rev-vdW-DF2//r²SCAN+rVV10 gives the reaction O-BEt2* + NH3 → O-BEt(NH2)* + C2H6 (co-reactant's ligand exchange; following O-H* + BEt3 → O-BEt2* + C2H6; the grafted B is bonded to one O of the surface) on α-cristobalite SiO₂(101) surface with 4.9 single silanol groups/nm² (1.63 nm² cell) (remark: r2SCAN+rVV10 missed its lab check on barriers) a transition-state energy above the adsorbed reactants of 1.41 eV, a ΔE‡ relative to separated reactants of 0.54 eV and an activation barrier for the reverse reaction, starting from the adsorbed products of 1.68 eV. RPBE//r²SCAN+rVV10 gives the etch step COF2(g) → COF (on 1 Ni and 1 O) + F (on 2 Ni), with the surface's Ni-O parted (COF2 breaking its C-F bond) on bare NiO(100) (1.38 nm² cell) (remark: not checked against measurements; a higher saddle may lie on the way; a lower path may exist; no Hubbard U; the path starts from an adduct; the saddle covers only a later part of the step; the saddle covers only part of the step; the saddle may be that of another motion) a ΔE‡ relative to the adsorbed state of 0.11 eV, an energy of the transition state relative to the isolated reactants of 0.11 eV and an activation barrier in the reverse direction of 0.19 eV. RPBE//r²SCAN+rVV10 predicts that the etch step (*Ge)SiH2(OH) + H2O(g) → *GeH + SiH2(OH)2(g) (H2O breaking the last Si-Ge back bond) on Ge(111):H (1 H per top Ge) (1.25 nm² cell) (remark: r2SCAN+rVV10 missed its lab check on barriers) has an intrinsic activation barrier (referenced to the adsorbed reactants) of 1.22 eV, an E(TS) − E(separated reactants) of 1.06 eV and an E_a,rev (from adsorbed products) of 1.68 eV. ωB97M-V//r²SCAN+rVV10 predicts that the ligand transfer F* + SiF3Cl → Cl* + SiF4, which hands Cl to a top Zn atom (originally bonded to 4 F and 1 O) on surface-fluorinated wurtzite ZnO(101̄0), θ(F) = 11.9 nm⁻² (1.34 nm² cell) (remark: r2SCAN+rVV10 missed its lab check on barriers; a higher saddle may lie on the way; other bonds change too; the saddle covers only a later part of the step; the saddle may be that of another motion; the surface is metastable, as it has a lower form) has an E_act relative to an intermediate state of 0.65 eV and an energy of the transition state relative to the isolated reactants of -0.37 eV. HSE06-D3(BJ)//r²SCAN+rVV10 with a ωB97M-V cluster correction gives the etch step (*Si)2SiCl2 + Cl(g) → (*Si)SiCl3 + *Si• (Cl• breaking the Si-Si back bond; once the site has reacted with 1 Cl2) on (111) surface of silicon with one Cl atop every top-layer Si atom (1.15 nm² cell) (remark: r2SCAN+rVV10 missed its lab check on barriers; an adsorbed atom starts beneath the surface; includes the strain of a crowded layer; semilocal DFT tends to lower or remove radicals' barriers) a ΔE‡ relative to the adsorbed state of 0.57 eV. rev-vdW-DF2 on r²SCAN+rVV10 geometries predicts that the reaction Se-Se + CH3OH → Se-OCH3 + H-Se of one molecule with one Se-Se bond in non-crystalline GeSe₂ (at the bond with the lowest transition state found) (remark: barely checked against measurements; a learned potential made the glass; probably about 0.2 eV too low, to judge by coupled cluster on molecules; a higher saddle may lie on the way) has a ΔE‡ relative to the molecule's lowest minimum beside the bond of 1.57 eV. r²SCAN+rVV10 gives the etch step F2(g) → 2 F (each on 1 Si) (F2 breaking its F-F bond) on bare (0001) surface of β-Si₃N₄ (1.50 nm² cell) (remark: not checked against measurements; no saddle was found; the surface is metastable, as it has a lower form) a ΔE‡ relative to the initial state of the path of 0.00 eV. r²SCAN+rVV10 predicts that the etch step F(g) → F (on its neighbour Si), with none of the surface's bonds parted (the first reaction of F• near the Ge-Si back bond of (*Ge)(*Si)GeF2; once the site has reacted with 1 F2) on Si₀.₅Ge₀.₅(100)(2×1) with one F per dimer atom (near the site: one Si atom starts bonded to Si at 2.34, Si at 2.36, Si at 2.38, Ge at 2.40 Å, 1.22 nm² cell) (remark: this method missed its lab check on barriers; another bond may react more easily; no saddle was found; one random arrangement of the alloy; semilocal DFT tends to lower or remove radicals' barriers) has an activation barrier from the start of the path of 0.00 eV. r²SCAN+rVV10 predicts that the ligand transfer F* + TiCl4 → Cl* + TiFCl3, which hands Cl to a top Ga atom (originally bonded to 6 F) on sixfold-coordinated site on GaF₃(011̄2) (2.01 nm² cell) (remark: this method missed its lab check on barriers; a higher saddle may lie on the way; the saddle covers only part of the step; the saddle may be that of another motion) has a ΔE‡ relative to the adsorbed state of 0.92 eV, an energy of the transition state relative to the isolated reactants of -0.76 eV and a reverse activation barrier relative to the adsorbed products of 0.15 eV. HSE06-D3(BJ)//r²SCAN+rVV10 gives the ligand transfer F* + Si(CH3)4 → CH3* + SiF(CH3)3, which hands CH3 to a top Li atom (originally bonded to 5 F) on LiF surface with (100) orientation (1.18 nm² cell) (remark: r2SCAN+rVV10 missed its lab check on barriers; a lower path may exist) a ΔE‡ relative to the adsorbed state of 2.94 eV, an energy of the transition state relative to the isolated reactants of 2.42 eV and a reverse activation barrier relative to the adsorbed products of 0.03 eV. r²SCAN+rVV10 gives the reaction Ga-O + H2O → Ga-OH + H-O of one molecule with one Ga-O bond in non-crystalline InGaZnO₄ (at one 1.84 Å bond picked as typical, with the attacked Ga bonded to 4 O, and the leaving O to 2 Ga and 1 Zn at angles of 118° and 122° to the bond) (remark: barely checked against measurements; a learned potential made the glass; other bonds change too; probably about 0.2 eV too low, to judge by coupled cluster on molecules; the search is unsure in glasses with a metal; includes the molecule's move from another atom, where it may react more easily; the attacked bond doesn't fully break) a ΔE‡ relative to the molecule's lowest minimum beside the bond of 0.20 eV. ωB97M-V//r²SCAN+rVV10 gives the reaction O-H* + O-Sn(OH)3* → (O)2Sn(OH)2* + H2O (condensation; following O-H* + SnCl4 → O-SnCl3* + HCl and then O-SnCl3* + H2O → O-SnCl2(OH)* + HCl and then O-SnCl2(OH)* + H2O → O-SnCl(OH)2* + HCl and then O-SnCl(OH)2* + H2O → O-Sn(OH)3* + HCl; the grafted Sn is bonded to one O and one OH of the surface) on hydroxylated rutile SnO₂(110) with 4.7 terminal OH and 4.7 μ-OH per nm² (1.29 nm² cell) (remark: not checked against measurements; sensitive to the slab's thickness) a barrier height of 0.11 eV and an overall activation energy, largest rise from any state to a later one, with desorption included of 1.25 eV. ωB97M-V//r²SCAN+rVV10 predicts that the ligand transfer F* + BBr3 → Br* + BFBr2, which hands Br to a top Zr atom (originally bonded to 5 F and 3 O) on m-ZrO₂(1̄11) fluorinated to 18.0 F per nm² (1.33 nm² cell) (remark: r2SCAN+rVV10 missed its lab check on barriers; a higher saddle may lie on the way; the starting site has a lower form; the surface is metastable, as it has a lower form) has a ΔE‡ relative to the adsorbed state of 0.37 eV, an energy of the transition state relative to the isolated reactants of -0.17 eV and a barrier for the reverse step, starting from an intermediate of 0.25 eV. ωB97M-V//r²SCAN+rVV10 gives the ligand transfer F* + AlCl(CH3)2 → CH3* + AlFCl(CH3), which hands CH3 to a top Al atom (originally bonded to 6 F; already with 1 CH3 in place of as many F) on alpha-AlF₃ (011̄2), 6-fold coordinated site (1.92 nm² cell) (remark: r2SCAN+rVV10 missed its lab check on barriers; a lower path may exist) a ΔE‡ relative to the adsorbed state of 2.19 eV, an energy of the transition state relative to the isolated reactants of 0.05 eV and a reverse activation barrier relative to the adsorbed products of 0.54 eV. RPBE//r²SCAN+rVV10 gives the reaction O-H* + InMe3 → O-InMe2* + CH4 (first ligand exchange) on hydroxylated Y₂O₃ (bixbyite) (111), 3.1 bridging OH/nm^2 (1.94 nm² cell) (remark: r2SCAN+rVV10 missed its lab check on barriers) a transition-state energy relative to the adsorbed state of 0.93 eV, an apparent activation energy (TS relative to the separated reactants) of 0.51 eV and an E_a,rev (from adsorbed products) of 1.29 eV. RPBE//r²SCAN+rVV10 predicts that the reaction NH3(g) → NH2* + H* (dissociative adsorption; NH2 goes to the Ga atom and H to the N atom) at two bonded surface atoms (bare Ga and bare N) on bare GaN(101̄0) with an in-plane strain of −1.5% (1.28 nm² cell) (remark: r2SCAN+rVV10 missed its lab check on barriers) has a transition-state energy relative to the adsorbed state of 0.85 eV and an apparent activation energy (TS relative to the separated reactants) of -0.24 eV. r²SCAN on r²SCAN+rVV10 geometries predicts that the reaction Si-O + NH3 → Si-NH2 + H-O of one molecule with one Si-O bond in non-crystalline La₂Si₂O₇ (at the bond with the lowest transition state found) (remark: barely checked against measurements; a learned potential made the glass; probably about 0.2 eV too low, to judge by coupled cluster on molecules; the search is unsure in glasses with a metal; includes the molecule's move from another atom, where it may react more easily) has a ΔE‡ relative to the molecule's lowest minimum beside the bond of 0.94 eV. HSE06-D3(BJ)//r²SCAN+rVV10 predicts that the reaction AsH2* → AsH* + H* (decomposition of an adsorbed fragment; the group's H moves to a surface P atom that is three or more bonds from its site, and its As atom bonds to a surface P atom that is three or more bonds from its site) at two bonded surface atoms (Ga-AsH2 and P-H) on otherwise uncovered GaP(110) (1.25 nm² cell) (remark: r2SCAN+rVV10 missed its lab check on barriers; its electronic state is in doubt; the saddle may be that of another motion) has an activation energy E_a of 1.54 eV and a barrier ΔE‡ to the back reaction of 0.02 eV. rev-vdW-DF2//r²SCAN+rVV10 predicts that the reaction Sn (adatom) + Sb (top layer) → Sn (top layer) + Sb (adatom) (an adatom's exchange into the top layer) on clean Si(001)-2×1 whose outermost atomic layer is Sb (2.36 nm² cell) (remark: not checked against measurements; a spin crossing wasn't calculated; the path was followed in a higher electronic state) has an activation barrier, largest rise from a minimum to a saddle of 0.99 eV and a reverse barrier (largest rise from a minimum to a saddle) of 0.19 eV. r²SCAN+rVV10 gives the reaction B(C2H5)3(g) + NH2* → NH(B(C2H5)2)* + C2H6(g) (exchange with a surface group; the two bonds swap partners) at a surface Al atom on otherwise clean AlN(10-10) (a neighbouring N bears H, 1.23 nm² cell) (remark: not checked against measurements) a transition-state energy above the adsorbed reactants of 1.91 eV, a ΔE‡ relative to separated reactants of 0.06 eV and an activation barrier for the reverse reaction, starting from the adsorbed products of 2.39 eV. PBE0-D3(BJ) on r²SCAN+rVV10 geometries gives the reaction Si-H + CH3OH → Si-OCH3 + H2 of one molecule with one Si-H bond in hydrogenated a-Si containing 10 atomic percent hydrogen (represented by H₁₂Si₁₀₈) (at one 1.49 Å bond picked for a low product, with the attacked Si bonded to 1 H and 3 Si, and the leaving H to 1 Si) (remark: barely checked against measurements; a learned potential made the glass; probably about 0.2 eV too low, to judge by coupled cluster on molecules) a ΔE‡ relative to the molecule's lowest minimum beside the bond of 1.44 eV. RPBE//r²SCAN+rVV10 predicts that the reaction O-H* + (O)2Al(OiPr)* → (O)3Al* + iPrOH (later ligand exchange; following O-H* + AlMe2(OiPr) → O-AlMe(OiPr)* + CH4 and then O-H* + O-AlMe(OiPr)* → (O)2Al(OiPr)* + CH4; the grafted Al is bonded to two O and one OH of the surface) on hydroxylated α-Al₂O₃(0001) with 15.3 bridging OH/nm² (1.37 nm² cell) (remark: r2SCAN+rVV10 missed its lab check on barriers) has a barrier height of 0.72 eV, an E_a,rev (from adsorbed products) of 0.28 eV and an overall activation energy, largest rise from any state to a later one, with desorption included of 1.15 eV. ωB97M-V//r²SCAN+rVV10 gives the reaction Cl* + H* → HCl(g) (recombinative desorption) at two top atoms that face each other across a trough (In-Cl and P-H) on otherwise unpassivated InP(110) surface (1.47 nm² cell) (remark: r2SCAN+rVV10 missed its lab check on barriers; the saddle may be that of another motion) a barrier height of 1.02 eV, an E_a,rev (from adsorbed products) of 0.01 eV and an overall activation energy, largest rise from any state to a later one, with desorption included of 1.39 eV. ωB97M-V//r²SCAN+rVV10 predicts that the ligand transfer F* + HCOOH → HCOO* + HF, which hands HCOO to a top Zr atom (originally bonded to 6 F) on β-ZrF4(-111) (1.80 nm² cell) (remark: r2SCAN+rVV10 missed its lab check on barriers; the barrier may be largely the molecule's release from another site; the saddle may be that of another motion) has a ΔE‡ relative to the adsorbed state of 1.56 eV, an energy of the transition state relative to the isolated reactants of 0.29 eV and a reverse activation barrier relative to the adsorbed products of -0.01 eV. r²SCAN+rVV10 gives the reaction TiCl4 → TiCl3* + Cl* (dissociative adsorption) on bare Nb(110) surface (1.23 nm² cell) (remark: this method missed its lab check on barriers; no saddle was found; the barrier from the intact adsorbed state is unknown) an E_a (relative to the path's starting point) of 0.00 eV. r²SCAN+rVV10 predicts that the reaction SiH3* → SiH2* + H* (decomposition of an adsorbed fragment; the group's H moves to a surface Si atom that is three or more bonds from its site) at the two atoms of one dimer (Si-SiH3 and Si-H) on otherwise bare Si(001)-2×1 with one C atom in the nearest like top site that isn't bonded to the site (2.36 nm² cell) (remark: this method missed its lab check on barriers; a bare dimer is flat rather than buckled in some state; a lower path may exist; a spin crossing wasn't calculated; a structure isn't fully relaxed; its electronic state is in doubt) has a barrier height of 0.90 eV and a ΔE‡_rev of 0.40 eV.